InSc3O6 (Pm, No. 6), 2 GPa / GLLB-SC / electron effective mass: 0.57 m_e
Zn6SSe3Te2 (P3m1), at 1.5 GPa / GLLB-SC / electron effective mass: 0.12 m_e
SnSi4C5 (P3m1) / PBE / electron effective mass: 0.41 m_e
InGaO3 (R32, No. 155), under biaxial strain of -2% in the (0001) plane / PBEsol / electron effective mass: 0.19 m_e
MgLaAlO4 (I4mm, No. 107) / LDA / electron effective mass: 0.36 m_e
In3Al5P8 (P3m1) / r²SCAN / electron effective mass: 0.37 m_e
Pb2ZrHfO6 (R3m) / PBE / electron effective mass: 0.36 m_e
CsH2AsO4 (P21/m) / mBJ / electron effective mass: 0.84 m_e
HfZrO4 (Pc), -1.6% biaxial strain in the (001) plane / SCAN (remark: doubtful) / electron effective mass: 1.69 m_e
LiZnPTe4 (I-4) / PBEsol / electron effective mass: 0.67 m_e
In2Ga4AlAs7 (Imm2, No. 44) / PBEsol (remark: doubtful: the gap is so narrow that the bands may be inverted) / electron effective mass: 0.02 m_e
HfGe2TiO8 (C2/m), -1% biaxial strain in the (010) plane / PBEsol / electron effective mass: 0.47 m_e
selenium (P3_121, No. 152), ε_[0001] = +1%, uniaxial / r2SCAN+D3(BJ) (remark: doubtful: it relaxed to a cell whose proportions differ from the given one's by over 8%) / electron effective mass: 0.20 m_e
Be2YN2Cl (P-6m2, No. 187) / mBJ / electron effective mass: 1.31 m_e
2H-AuAlO2 (P6_3/mmc, No. 194) / PBEsol / electron effective mass: 0.53 m_e
ordered Ge0.5Si0.5O2 (C2, No. 5), ε = -1.5% along [001], all other strain components zero / PBE+D3(BJ) / electron effective mass: 0.64 m_e
KYS2 (R-3m, No. 166), ε_[11-20] = +0.5%, uniaxial / PBEsol (remark: doubtful) / electron effective mass: 0.55 m_e
indium fluoride (Pm-3m, No. 221), under biaxial strain of -3% in the (110) plane, other dimensions fixed / PBE / electron effective mass: 0.42 m_e
SnSiO4 (C2/m) / PBE / electron effective mass: 0.60 m_e
Ba3HfZr2O9 (Cmmm, No. 65) / PBEsol / electron effective mass: 0.47 m_e
Li7TaO6 (R3, No. 146), ε_[1-100] = +0.75%, uniaxial / PBEsol (remark: doubtful) / electron effective mass: 2.48 m_e
ordered Cd0.5Zn0.5WO4 (P2, No. 3), under biaxial strain of +3% in the (100) plane / PBE (remark: doubtful) / electron effective mass: 2.19 m_e
Ga2B2N3As (Pmm2, No. 25), 6 GPa / rev-vdW-DF2 / electron effective mass: 0.43 m_e
YGaO3 (R-3c, No. 167) / LAK / electron effective mass: 0.52 m_e
ordered CdI1.5Cl0.5 (R-3m, No. 166), under biaxial strain of +0.8% in the (0001) plane / PBE+D3(BJ) / electron effective mass: 0.46 m_e
Sr2TiSnO6 (I4/m, No. 87) / optB88-vdW / electron effective mass: 0.52 m_e
Sn2GeSiO8 (Pm), +1.5% biaxial strain in the (001) plane / PBE / electron effective mass: 0.20 m_e
MgZn4S4Se (R3m), +3% uniaxial strain along [0001] / PBEsol / electron effective mass: 0.15 m_e
akimotoite (MgSiO3) (R-3), -3% biaxial strain in the (0001) plane, other dimensions held / mBJ / electron effective mass: 0.45 m_e
K2TaBiO6 (Fm-3m, No. 225) / r2SCAN+D3(BJ)-ATM / electron effective mass: 0.27 m_e
KInSe2 (I-42d), +2% biaxial strain in the (001) plane / PBEsol+D3(BJ) / electron effective mass: 0.26 m_e
ordered AlP0.25As0.25Sb0.5 (Pm, No. 6), in the unit cell of Ga4PAsSb2 / PBE / electron effective mass: 0.33 m_e